First-principles data

| Compound | Symmetry | Case | Theory | Remark | Result |
|---|---|---|---|---|---|
| Cu₂Sb | - | (001) film, film thickness ~12 Å | r2SCAN | - | WF 4.67 eV |
| Zn2Sn2Se3Te3 | Cm | - | PET-OMAD-S (machine-learned potential) | doubtful: it includes the strain energy of another functional's geometry | ΔEf -0.21 eV/atom |